Simulation summary

Sn-doped InGaZnO4 (R3m, 25% of Ga sites substituted, 3.1×10²¹ cm⁻³), crystal with Ga and Zn in separate layers, periodic array of neutral dopants, at the undoped r2SCAN lattice, site symmetry 3m by DFT-r2SCAN (remark: not checked against measurements) → mean NN distance dNN of Sn 2.017 Å, length of the shortest bond to tin 1.998 Å, largest first-shell Sn–neighbor separation 2.055 Å, displacement of the Sn atom from its ideal lattice site 0.03 Å, mean NN distance dNN of the replaced atom (undoped host) 1.932 Å
P6_3mc ZnO with a substitutional Sn_Zn concentration of 5.9×10²⁰ cm⁻³ (1.39% of Zn sites), ordered doping, neutral 3m-symmetry centers, lattice parameters constrained to those of the undoped r2SCAN crystal by DFT-r2SCAN (remark: not checked against measurements) → mean NN distance dNN of Sn 2.103 Å, length of the shortest bond to tin 2.096 Å, largest first-shell Sn–neighbor separation 2.123 Å, displacement of the Sn atom from its ideal lattice site 0.03 Å, mean NN distance dNN of the replaced atom (undoped host) 1.973 Å
In2O3 (Ia-3) doped with tin to 4.8×10²⁰ cm⁻³ (1.56% of the indium sites), periodic array of neutral dopants, site beside 6 O, at the undoped r2SCAN lattice, site symmetry -3 by DFT-r2SCAN (remark: not checked against measurements; another form is close in energy, and other methods may prefer it) → mean NN distance dNN of Sn 2.094 Å, displacement of the Sn atom from its ideal lattice site 0.00 Å, mean NN distance dNN of the replaced atom (undoped host) 2.183 Å, direction-averaged linear strain of the lattice at zero stress 0.053 %, doping-induced linear strain coefficient β (ε = βN) 1.12 Å^3, computed band gap change due to dopant-induced lattice strain alone -0.009 eV
Si (Fd-3m) with Sn on 0.781% of the Si sites (3.9×10²⁰ cm⁻³), periodic array of neutral dopants, at the undoped r2SCAN lattice, site symmetry -43m by DFT-r2SCAN (remark: not checked against measurements) → mean NN distance dNN of Sn 2.525 Å, displacement of the Sn atom from its ideal lattice site 0.00 Å, mean NN distance dNN of the replaced atom (undoped host) 2.357 Å
F-43m InP with [Sn_In] = 1.2×10²¹ cm⁻³ (6.25% of In sites), neutral dopant in a periodic supercell, lattice parameters fixed at undoped r2SCAN+rVV10 values, -43m site symmetry by DFT-r2SCAN (remark: not checked against measurements) → mean NN distance dNN of Sn 2.589 Å, displacement of the Sn atom from its ideal lattice site 0.00 Å, mean NN distance dNN of the replaced atom (undoped host) 2.549 Å